a 6-atom Re cluster on monolayer 1T-HfS2, lowest form found, unreacted with the surface | r²SCAN+rVV10 (remark: this method missed its lab check; a much lower form may have been missed; a larger cell may hold a lower, longer shape; rests on an intact structure that is metastable against reacting with the surface; the program warned about an electronic state; the flat form isn't level) | adatom detachment energy (one atom, final state an isolated adatom): 2.45 eV
a 6-atom Ta cluster on bare ZrN(100), lowest form found, unreacted with the surface | RPBE (remark: the same calculation in r2SCAN+rVV10 missed its lab check; a larger cell may hold a lower, longer shape; the program warned about an electronic state) | adatom detachment energy (one atom, final state an isolated adatom): 2.19 eV
supported Au_5 cluster on bare RuAl(110), lowest-energy geometry found, no chemical reaction with the support | r²SCAN+rVV10 (remark: this method missed its lab check; a larger cell may hold a lower, longer shape; the program warned about an electronic state; the slab's magnetism may be an artefact) | adatom detachment energy (one atom, final state an isolated adatom): 0.33 eV
4-atom zinc cluster adsorbed on θ-TaN(0001) whose next N sites are all filled by NH, lowest-energy geometry found, no chemical reaction with the support | RPBE (remark: the same calculation in r2SCAN+rVV10 missed its lab check; includes a change of depth between the clusters; a larger cell may hold a lower, longer shape; a cluster changed between flat and heaped in this method; an idealized termination) | adatom detachment energy (one atom, final state an isolated adatom): 0.35 eV